Simulation summary

YAu–ZnO(10-10) interface / r2SCAN with HSE06 band edges (remark: this method failed its lab check) / E<sub>c</sub> − E<sub>F</sub> at the interface -0.27 eV / E<sub>F</sub> − E<sub>v</sub> at the interface 2.77 eV
interfacial Pt_Co in CoSi<sub>2</sub>(110)/Si(110), 1.59×10¹⁴ atoms/cm² / HSE06 (remark: an idealized interface; the same calculation in r2SCAN failed its lab check) / Schottky barrier height for electrons 0.44 eV / Schottky barrier height to p-type material, φ<sub>Bp</sub> 0.71 eV
a-B<sub>0.6</sub>Y<sub>0.4</sub>O<sub>1.5</sub> on top of 4H-SiC / dielectric-dependent PBE0 (remark: a learned potential made the glass) / calculated E<sub>g</sub> of the dielectric 7.750 eV
Ru<sub>2</sub>Si–CdSe(000-1) interface / r2SCAN with HSE06 band edges (remark: this method failed a lab check: a barrier's change between two contacts on one III–V crystal; this method failed a lab check: a barrier's change between two nitrides or other such compounds on Si or Ge) / E<sub>c</sub> − E<sub>F</sub> at the interface 0.22 eV / E<sub>F</sub> − E<sub>v</sub> at the interface 1.20 eV
CdTe(110) [F-43m] on an AgGaSe<sub>2</sub>(101) [I-42d] substrate / r2SCAN+rVV10 with HSE06 band edges / barrier height for holes going from CdTe to AgGaSe<sub>2</sub> 0.37 eV / barrier height for electrons going from AgGaSe<sub>2</sub> to CdTe 0.27 eV
F-43m VFeSb(110) on Pbam PbZrO3(001) / r2SCAN+rVV10 with HSE06 band edges / barrier height for holes going from VFeSb to PbZrO<sub>3</sub> 2.44 eV / barrier height for electrons going from PbZrO<sub>3</sub> to VFeSb 0.35 eV
Im-3m Mo(110) on C2/c Li3TaO4(001) / r2SCAN+rVV10 / shortest distance across the interface 2.21 Å / dipole potential step across the interface 1.44 eV
Sr<sub>2</sub>ZnN<sub>2</sub>(001) [I4/mmm] on a GeSe(100) [Pnma] substrate / r2SCAN+rVV10 with HSE06 band edges / barrier height for holes going from Sr<sub>2</sub>ZnN<sub>2</sub> to GeSe 0.62 eV / barrier height for electrons going from GeSe to Sr<sub>2</sub>ZnN<sub>2</sub> 0.91 eV
Ti<sub>5</sub>Si<sub>3</sub>–Si(111) interface, with Ca segregation / r2SCAN / interfacial energy 0.86 J m-2
CdSe(10-10) [P6<sub>3</sub>mc]/MgV<sub>2</sub>O<sub>6</sub>(10-1) [C2/m] / r2SCAN+rVV10 / work of separation per unit area 0.32 J m-2 / shortest distance across the interface 2.45 Å / dipole potential step across the interface 0.51 eV
P6422 TaSi2(10-10) on F-43m ErNiSb(100) / r2SCAN+rVV10 with HSE06 band edges (remark: this method failed a lab check: a barrier's change between two metals on one substrate; 4f levels left out) / E<sub>c</sub> − E<sub>F</sub> at the interface 0.12 eV / E<sub>F</sub> − E<sub>v</sub> at the interface 0.28 eV
N substituting for C at the TiC(111)/4H-SiC(0001) interface, 3.05×10¹⁴ atoms/cm² / HSE06 (remark: the cell has a built-in field; a lone dopant may differ; an idealized interface; the same calculation in r2SCAN failed its lab check on Si and Ge) / Schottky barrier height for electrons 1.29 eV / Schottky barrier height to p-type material, φ<sub>Bp</sub> 1.85 eV
monolayer SnS<sub>2</sub> supported on ZrN(100) / r2SCAN+rVV10 (remark: the sheet didn't stay whole) / W<sub>ad</sub> (unrelaxed) 2.544 J m-2 / interlayer spacing at the contact 2.58 Å / contact work function 2.162 eV / vacuum level with the sheet relative to that without it 2.904 eV
interfacial Ge occupying the Si site in the C54-TiSi<sub>2</sub>(010)/Si(001) contact, 0.67×10¹⁴ atoms/cm² / r2SCAN (remark: an idealized interface; this method failed its lab check) / change in the conduction-band Schottky barrier with dopant segregation (doped − undoped) 0.00 eV
Zr<sub>3</sub>Si<sub>2</sub>–Cd<sub>2</sub>SeTe(001) interface / r2SCAN with HSE06 band edges (remark: this method failed its lab check) / E<sub>c</sub> − E<sub>F</sub> at the interface -0.03 eV / E<sub>F</sub> − E<sub>v</sub> at the interface 1.13 eV
WSe<sub>2</sub>(0001) [P6<sub>3</sub>/mmc] contacted by Hf<sub>5</sub>Ge<sub>3</sub>(10-10) [P6<sub>3</sub>/mcm] / r2SCAN+rVV10 with HSE06 band edges (remark: this method failed a lab check: a barrier's change between two metals on one substrate) / E<sub>c</sub> − E<sub>F</sub> at the interface 0.49 eV / E<sub>F</sub> − E<sub>v</sub> at the interface 0.92 eV
Fm-3m GeTe(100) on F-43m AlP(110) / r2SCAN+rVV10 with HSE06 band edges / barrier height for holes going from GeTe to AlP 1.58 eV / barrier height for electrons going from AlP to GeTe -0.40 eV
amorphous La0.6B0.4O1.5 on GaN / r2SCAN with hybrid band edges (remark: a learned potential made the glass; this method failed a lab check: barrier for electrons) / CBO (La<sub>0.6</sub>B<sub>0.4</sub>O<sub>1.5</sub> minus GaN) 2.377 eV
Si<sub>3</sub>Ge(112) [P-4m2] [diamond structure (110)]/GeO<sub>2</sub>(10-10) [P3<sub>1</sub>21] / r2SCAN+rVV10 / shortest distance across the interface 1.62 Å
Fm-3m Co(110) on Pnma NiSi(001) / r2SCAN+rVV10 / work of separation per unit area 4.08 J m-2 / shortest distance across the interface 2.31 Å / work function difference (Co minus NiSi) -0.17 eV
Fm-3m Al(110) on P-4m2 AlGaAs2(100) [zincblende (110)] / r2SCAN+rVV10 with HSE06 band edges (remark: this method failed a lab check: a barrier's change between two metals on one substrate) / E<sub>c</sub> − E<sub>F</sub> at the interface 0.99 eV / E<sub>F</sub> − E<sub>v</sub> at the interface 0.76 eV
GdAlO<sub>3</sub>(100) [Pnma] on a Sr<sub>3</sub>SiO(100) [Pnma] substrate / r2SCAN+rVV10 with HSE06 band edges (remark: 4f levels left out) / barrier height for holes going from GdAlO<sub>3</sub> to Sr<sub>3</sub>SiO -5.00 eV / barrier height for electrons going from Sr<sub>3</sub>SiO to GdAlO<sub>3</sub> 1.16 eV
InP(100) [F-43m] on an InAs(100) [F-43m] substrate, lattice match 4 / HSE06 (remark: this method missed its lab check) / barrier height for electrons going from InAs to InP 0.73 eV; vs expt.: the interface of InP with InAs: conduction band offset = 0.5 eV (InP's edge is the higher)
ScAl<sub>3</sub>(110) [Pm-3m]/NaAlF<sub>4</sub>(010) [Cmcm] / r2SCAN+rVV10 (remark: this method failed a lab check: work of separation) / work of separation per unit area 0.41 J m-2